formula  space group  case  method  lowest Γ-point phonon frequency excluding acoustic modes (imaginary reported as negative) [cm^-1]
Si2CGe  P3m1  -3.6% uniaxial strain along [0001], other dimensions held  LDA  97.65